r2SCAN gives CuAl2PS2 in I-4m2 a reciprocal of the direction-averaged inverse hole effective mass of 0.739 mₑ.